1. ordered W₀.₅Mo₀.₅Co₃ in P6̄m2: DFT (r2SCAN) calculated band gap with spin-orbit coupling 0.00 eV
2. Y₃Mg₃PtSi₂ in P6̄2m: DFT (r2SCAN) calculated band gap with spin-orbit coupling 0.00 eV
3. YPt₆Al in P4/mmm: DFT (r2SCAN) calculated band gap with spin-orbit coupling 0.00 eV
4. Hf₄BCS₂ in P2/m: DFT (r2SCAN) calculated band gap with spin-orbit coupling 0.00 eV
5. La₆Ru₂Au in C2/m: DFT (r2SCAN) calculated band gap with spin-orbit coupling 0.00 eV
6. Hf₄CoGa₃ in Pmm2: DFT (r2SCAN) calculated band gap with spin-orbit coupling 0.00 eV
7. Sr₂PdPtZn in Imm2: DFT (r2SCAN) calculated band gap with spin-orbit coupling 0.00 eV
8. Zr₃CSb in Cmcm: DFT (r2SCAN) calculated band gap with spin-orbit coupling 0.00 eV
9. La₄IrGa₃ in Pmm2: DFT (r2SCAN) calculated band gap with spin-orbit coupling 0.00 eV
10. Sr₂MgSn in Fm3̄m: hybrid DFT (HSE06) calculated band gap with spin-orbit coupling 0.00 eV
11. Cr2Pd9Pt in P4/mmm: DFT (r2SCAN) calculated band gap with spin-orbit coupling 0.00 eV
12. Sr₂PtAu₃Al₄ in P4̄m2: DFT (r2SCAN) calculated band gap with spin-orbit coupling 0.00 eV
13. Au₃Al₂ in Pnma: DFT (r2SCAN) calculated band gap with spin-orbit coupling 0.00 eV
14. La₆CoPtAu₂ in P2₁/c: DFT (r2SCAN) calculated band gap with spin-orbit coupling 0.00 eV
15. Ga27As25N2 in P1: hybrid DFT (HSE06) calculated band gap with spin-orbit coupling 0.78 eV
16. Y₅Sb₂ in C2/c: r2SCAN+rVV10 calculated band gap with spin-orbit coupling 0.00 eV
17. Ca₂AuN in Cmcm: hybrid DFT (HSE06) calculated band gap with spin-orbit coupling 0.00 eV
18. CsCoAmS₃ in Cmcm: r2SCAN+rVV10 calculated band gap with spin-orbit coupling 0.00 eV
19. La₂Rh₄Sb₃ in Cmce: DFT (r2SCAN) calculated band gap with spin-orbit coupling 0.00 eV
20. Ti5CoSn3 in P63/mcm: DFT (r2SCAN) calculated band gap with spin-orbit coupling 0.00 eV
21. Sc₆SnS₄ in Cmcm: DFT (r2SCAN) calculated band gap with spin-orbit coupling 0.00 eV
22. PdGeSb in P2₁/c: hybrid DFT (HSE06) calculated band gap with spin-orbit coupling 0.00 eV
23. Ti₂Ta₃Ru in P6₃/mmc: DFT (r2SCAN) calculated band gap with spin-orbit coupling 0.00 eV
24. La₄GeBi₂Se in P2/m: hybrid DFT (HSE06) calculated band gap with spin-orbit coupling 0.00 eV